Simulation summary

Calculations on alpha-Ga2O3 (No. 167) (+1.2% [0001] uniaxial strain) with HSE06@PBE yield a calculated smallest direct gap of 4.045 eV. Experimentally, unstrained Ga2O3 (α (corundum), R-3c) has a smallest direct gap of 5.3 eV.
Calculations on Bi-I (+4.5% shear deformation between [0001] and [11-20]) with DFT (PBE) yield a mean distance to the nearest neighbour of 3.083 Å, a shortest distance from Bi to its first shell of neighbours of 3.083 Å and a longest distance from Bi to its first shell of neighbours of 3.142 Å.
Calculations on Zr4NbN5 (Immm) with PET-OMat-S (machine-learned potential) yield a lowest optical phonon at the zone centre (negative if imaginary) of 101.8 cm⁻¹.
Calculations on AlOCl (No. 13) (in the FeOCl lattice) with DFT-LDA yield a hole mass (harmonic mean over directions) of 1.741 m_e.
With r2SCAN meta-GGA, we obtain for Sc3Ga2Al3N8 (No. 6) a volume of 12.0 Å³ per atom.
With SevenNet-l3i5 (machine-learned potential), we obtain for Au2Se3 (No. 43) a bulk modulus of 26 GPa.
With CHGNet 0.3.0 (machine-learned potential), we obtain for Mg6CdZnSe8 (Cmmm) (+1% biaxial strain in the (100) plane) a volume of 21.2 Å³ per atom.
Calculations on Sr3ZrHf2O9 (No. 123) (under biaxial strain of +3% in the (001) plane) with DFT (PBEsol) yield an energy relative to the unstrained cell of 28.45 meV/atom and a mean in-plane stress, positive in tension of 10.19 GPa.